First-principles data

CaRhNiGa2 (I-4m2) / HSE06 / bulk modulus: 89 GPa
La₃H₃I₂ClBr₃ (Cm) / PET-OMat-S+D3(BJ) (machine-learned potential) / bulk modulus: 24 GPa
Cd₃ZnSTe₃ (R3m) / PET-OMat-S+D3(BJ) (machine-learned potential) / bulk modulus: 45 GPa
Nb2PtAl3 (Cmmm) / PET-OMat-S (machine-learned potential) / bulk modulus: 150 GPa
CdHg₂Se₃ (Cmc2₁) / MACE-MPA-0+D3(BJ) (machine-learned potential) / bulk modulus: 44 GPa
Mo₃In (P4/mmm) / HSE06 / bulk modulus: 176 GPa
ZrCuAl₅ (P4/mmm) / PET-OMAD-S (machine-learned potential) / bulk modulus: 96 GPa
Mg₂ZnHg₃Se₃Te₃ (Cm) / PET-MAD-S 1.6 (machine-learned potential) / bulk modulus: 43 GPa
TlMgGaCl₆ (P312) / HSE06 / bulk modulus: 20 GPa
Sc₂InAlN₄ (P3m1) / PET-OMAD-S (machine-learned potential) / bulk modulus: 145 GPa
InS3 (P1) / HSE06+D3(BJ) / bulk modulus: 23 GPa
EuMg₂Au (Cmcm) / r2SCAN / bulk modulus: 45 GPa
K₂CaZnF₆ (Fm3̄m) / PET-MAD-S 1.6 (machine-learned potential) / bulk modulus: 66 GPa
MnPSe (Pmn2₁) / PBEsol / bulk modulus: 161 GPa
double perovskite La₂FeCoO₆ (R3̄) / PBEsol / bulk modulus: 192 GPa
niningerite (MgS) / r2SCAN / bulk modulus: 81 GPa [observed: bulk modulus = 78.9 GPa]
RhCu₂Ga (P4/mmm) / PET-MAD-S 1.6 (machine-learned potential) / bulk modulus: 159 GPa
half-Heusler TiCoAs / LDA / bulk modulus: 195 GPa
Ta3W3N4 (P4mm) / PBEsol / bulk modulus: 353 GPa
CaAg₂S₂ (P3̄m1) / PET-MAD-S 1.6 (machine-learned potential) / bulk modulus: 61 GPa
Fe₅Ru (Cmmm) / PBEsol / bulk modulus: 220 GPa
Mg₃In₂Se₆ (R3) / PBEsol / bulk modulus: 30 GPa
YAl2S3 (P-3m1) / PET-OMat-S (machine-learned potential) / bulk modulus: 66 GPa
SrCrF₆ (R3̄) / PET-OMat-S (machine-learned potential) (remark: doubtful: it relaxed to a cell whose proportions differ from the given one's by over 8%) / bulk modulus: 17 GPa